First-principles data

- LiAl2RuO6 (R3): r²SCAN calculated energy gap 1.32 eV
- SmPd₂O₄ (I4₁/a): GGA-PBE atomic volume 12.6 Å3/atom